Simulation summary

Ag2Bi2K2NaRb [No. 6] by r2SCAN+D3(BJ)-ATM (remark: doubtful) -> one-third of the trace of the high-frequency dielectric tensor 8.289, orientationally averaged refractive index in the long-wavelength limit 2.879
Cs3I5In2 [No. 12] by DFT (PBEsol) -> one-third of the trace of the high-frequency dielectric tensor 4.163, orientationally averaged refractive index in the long-wavelength limit 2.040
K2LiInCl6 [P-3m1] by DFT (r2SCAN) -> one-third of the trace of the high-frequency dielectric tensor 2.633, orientationally averaged refractive index in the long-wavelength limit 1.623, ne − no 0.003
MgP2Sr2 [No. 36] by DFT (r2SCAN) -> one-third of the trace of the high-frequency dielectric tensor 6.854, orientationally averaged refractive index in the long-wavelength limit 2.618
K3NaW2O8 [P-3m1] by DFT (r2SCAN) -> one-third of the trace of the high-frequency dielectric tensor 2.586, orientationally averaged refractive index in the long-wavelength limit 1.608, ne − no 0.031
CaO6WZn2 [No. 146] by r2SCAN+D3(BJ) -> one-third of the trace of the high-frequency dielectric tensor 4.505, orientationally averaged refractive index in the long-wavelength limit 2.123, ne − no -0.049
Br5IInRb2Sc [No. 1] by DFT (r2SCAN) -> one-third of the trace of the high-frequency dielectric tensor 3.657, orientationally averaged refractive index in the long-wavelength limit 1.912
BaSrAuP [F-43m] by DFT (PBEsol) (remark: doubtful) -> one-third of the trace of the high-frequency dielectric tensor 20.44, orientationally averaged refractive index in the long-wavelength limit 4.521
Bi2TaNbO8 [C2] by DFT (r2SCAN) -> one-third of the trace of the high-frequency dielectric tensor 5.989, orientationally averaged refractive index in the long-wavelength limit 2.447
AgK2O4Sb [No. 82], under biaxial strain of -2% in the (001) plane by DFT (PBEsol) (remark: doubtful) -> one-third of the trace of the high-frequency dielectric tensor 3.910, orientationally averaged refractive index in the long-wavelength limit 1.977
Cu2LaSe4Y [No. 164] by r2SCAN+D3(BJ) -> one-third of the trace of the high-frequency dielectric tensor 5.513, orientationally averaged refractive index in the long-wavelength limit 2.348, ne − no 0.181
RbLi2InCl6 [R-3] by HLE16 -> one-third of the trace of the high-frequency dielectric tensor 2.194, orientationally averaged refractive index in the long-wavelength limit 1.481, ne − no -0.078
GaN5Sc4 [No. 166] by DFT (PBEsol) (remark: doubtful) -> one-third of the trace of the high-frequency dielectric tensor 10.90, average κL at 300 K 10.96 W/(m K), lattice thermal conductivity perpendicular to the c axis at 300 K 13.40 W/(m K), κph ∥ c at 300 K 6.073 W/(m K), directionally averaged lattice thermal conductivity at 300 K without isotope scattering 10.99 W/(m K), orientationally averaged refractive index in the long-wavelength limit 3.302
CdPbSe2 [No. 115] by DFT (PBEsol) (remark: doubtful) -> one-third of the trace of the high-frequency dielectric tensor 8.316, orientationally averaged refractive index in the long-wavelength limit 2.884
CsRbSn2Br6 [R32] by DFT (PBEsol) (remark: doubtful) -> one-third of the trace of the high-frequency dielectric tensor 6.476, orientationally averaged refractive index in the long-wavelength limit 2.545
Al2As4Sr3 [No. 15] by DFT (r2SCAN) -> one-third of the trace of the high-frequency dielectric tensor 7.981, orientationally averaged refractive index in the long-wavelength limit 2.825